Simulation summary

[r2SCAN+rVV10] a-SiO2 with 4.1 F atoms/nm², etch step (*O)2SiF2 + CF4(g) → (*O)SiF3 + *OCF3 (CF4 breaking the Si-O back bond; once the site has reacted with 1 HF), central Si with r(Si–F) = 1.56, 1.57 Å and r(Si–O) = 1.60, 1.60 Å before reaction, scissile bond 1.60 Å, A_cell = 1.45 nm² (remark: this method missed its lab check on barriers; one patch of a glass that a learned potential made; one site of one small amorphous model; the surface is metastable, as it has a lower form): activation energy from the adsorbed state = 3.10 eV, transition-state energy relative to the separated reactants = 2.78 eV, reverse barrier = 3.14 eV, overall activation barrier ΔE‡ (largest uphill difference between any state and a subsequent one) = 3.10 eV
[r2SCAN on r2SCAN+rVV10 geometries] amorphous GeSe, reaction Ge-Ge + CH3OH → Ge-OCH3 + H-Ge of one molecule with one Ge-Ge bond, mean over 3 typical bonds (remark: barely checked against measurements; a learned potential made the glass; probably about 0.2 eV too low, to judge by coupled cluster on molecules; many such bonds gave no path; at some sites the attacked bond doesn't fully break): activation energy Ea from the lowest-energy pre-reaction state at the bond = 2.02 eV
[r2SCAN+rVV10] (111) surface of germanium with one H atop every top-layer Ge atom, etch step (*Ge)3Ge(CH3) + HCl(g) → (*Ge)2GeCl(CH3) + *GeH (HCl breaking the Ge-Ge back bond), surface area of 1.25 nm² per cell (remark: this method missed its lab check on barriers; a lower path may exist): activation energy from the adsorbed state = 1.74 eV, transition-state energy relative to the separated reactants = 1.59 eV, reverse barrier = 1.15 eV, Ea,overall (largest rise from any state to a later one) = 1.74 eV
[HSE06-D3(BJ)//r2SCAN+rVV10] otherwise H-covered InN(0001), reaction InCH3(g) + NH2* → NH(InH(CH3))* (insertion in a surface bond) at a surface In atom, H on three top atoms in four, a neighbouring In bears H, 1.30 nm² cell (remark: not checked against measurements; a higher saddle may lie on the way; the path was followed in a higher electronic state; the surface rearranged as it relaxed): activation energy from the adsorbed state = 2.49 eV, transition-state energy relative to the separated reactants = -0.22 eV, reverse barrier = 0.84 eV